First-principles data

Task: estimate the spin-polarised G0W0 from HSE06 result for Zn2FeO3 (space group Cmc21) (start: HSE06).
Answer: height of the lowest empty d state above the conduction band bottom from one-shot GW on top of HSE06 3.27 eV

Q: What does spin-polarised G0W0 from HSE06 give for chromium arsenate (CrAsO4) (space group I41md) (start: HSE06)?
A: The height of the lowest empty d state above the conduction band bottom from one-shot GW on top of HSE06 is 2.44 eV.

Task: estimate the spin-polarised G0W0 from HSE06 result for the cobalt manganese oxide CoMnO3 (space group R-3) (start: HSE06).
Answer: height of the lowest empty d state above the conduction band bottom from one-shot GW on top of HSE06 0.00 eV

Q: What does spin-polarised G0W0 from HSE06 give for ZnVF4 (space group I41md) (start: HSE06)?
A: The height of the lowest empty d state above the conduction band bottom from one-shot GW on top of HSE06 is 2.70 eV.

Task: estimate the spin-polarised G0W0 from HSE06 result for rutile FeF2 (space group P42/mnm).
Answer: height of the lowest empty d state above the conduction band bottom from one-shot GW on top of HSE06 1.73 eV

Task: estimate the spin-polarised G0W0 from HSE06 result for iron(II) chromate (FeCrO4) (space group I-4) (start: HSE06).
Answer: height of the lowest empty d state above the conduction band bottom from one-shot GW on top of HSE06 0.00 eV

Q: What does spin-polarised G0W0 from HSE06 give for the lithium copper iron oxide Li3Cu2FeO6 (space group C2/m) (start: HSE06)?
A: The height of the lowest empty d state above the conduction band bottom from one-shot GW on top of HSE06 is 0.00 eV.

Q: What does spin-polarised G0W0 from HSE06 give for Li2MnO2 (space group P-3m1)?
A: The height of the lowest empty d state above the conduction band bottom from one-shot GW on top of HSE06 is 1.29 eV.

Task: estimate the spin-polarised G0W0 from HSE06 result for MnB2O4 (space group I-4) (start: HSE06).
Answer: height of the lowest empty d state above the conduction band bottom from one-shot GW on top of HSE06 0.64 eV

Q: What does spin-polarised G0W0 from HSE06 give for rock salt manganese(II) oxide (start: HSE06)?
A: The height of the lowest empty d state above the conduction band bottom from one-shot GW on top of HSE06 is 2.02 eV.

Task: estimate the spin-polarised G0W0 from HSE06 result for hausmannite (manganese(II,III) oxide).
Answer: height of the lowest empty d state above the conduction band bottom from one-shot GW on top of HSE06 0.00 eV

Q: What does spin-polarised G0W0 from HSE06 give for the cobalt iron aluminum oxide CoFeAlO4 (space group Imma) (start: HSE06)?
A: The height of the lowest empty d state above the conduction band bottom from one-shot GW on top of HSE06 is 0.00 eV.